DFT results

We ran HSE06 on r2SCAN geometries on ZnO (P63mc) at a doping level of 2.6×10²¹ cm⁻³ (6.25% substitution of Zn by Mo) (periodically repeated neutral dopants, lattice constants fixed at the undoped r2SCAN values, no SOC) (remark: not checked against measurements; its carriers are neither clearly free nor bound) and found that its mean energy of the lowest majority-spin Mo d level in the conduction band (above the valence band edge) is 3.73 eV, its bottom of the lowest majority-spin Mo d level in the conduction band (above the valence band edge) is 3.55 eV, its top of the lowest majority-spin Mo d level in the conduction band (above the valence band edge) is 4.12 eV, its filling of the lowest majority-spin Mo d level in the conduction band is 97 % and its share on Mo of the lowest majority-spin Mo d level in the conduction band is 64 %.